formula; theory; remark; h_ad at the global-minimum site (zero at the clean surface's outermost atom) [Å]; magnitude of the adatom's Hirshfeld magnetic moment (spin only) at the lowest-energy site [μ_B]
Co monomer on bare GaAs(110); r²SCAN+rVV10; "the adatom is metastable, as it's lower once it enters or rearranges the surface; it lies within the top layers, so is no ordinary adatom"; -0.57; 1.53